Q: What does HSE06 give for the neutral point defect v_La (site 2 of 2) in La2 Sc1 Y1 [Cm, No. 8] (vs. pure elements, 36 atoms/cell) (remark: doubtful: it includes the strain energy of another functional's geometry)?
A: The formation energy is 1.09 eV.

Q: What does PET-OMat-S (machine-learned potential) give for the ordered Ga₀.₅Al₀.₅Sb (110) surface [Pca2₁, No. 29] (thickness t = 10.6 Å)?
A: The surface energy is 0.58 J/m2.

Task: estimate the OFR2 result for the O4 Pd1 Sr2 (010) surface [Pbam, No. 55] (thickness t = 14.6 Å).
Answer: ionization potential 3.53 eV

Q: What does HSE06 give for the Ni2 Pu2 Sn1 (100) surface [P4/mbm, No. 127] (thickness t = 7.0 Å) (remark: not the ground state)?
A: The work function is 2.98 eV.

Task: estimate the LDA result for Sr1 Zn11 [I4₁/amd, No. 141].
Answer: density of states within about 0.4 eV of the Fermi level 0.194 states/eV per atom

Q: What does r2SCAN give for the Ir1 Mg1 Zn2 (100) surface [I4/mmm, No. 139] (thickness t = 7.6 Å)?
A: The surface energy is 1.55 J/m2.

Task: estimate the mBEEF result for As1 Sb2 Te3 Y6 [P1̄, No. 2].
Answer: density of states within about 0.4 eV of the Fermi level 0.355 states/eV per atom

Q: What does r2SCAN give for Pt substituting for Ag in SrAgCuSi2 [I-4m2] (1 in 5)?
A: The lattice constant a is 4.286 Å, the lattice constant c is 10.12 Å, the mean distance from the doped site to its 4 nearest neighbours is 2.413 Å and the change in volume per atom is -0.930 %.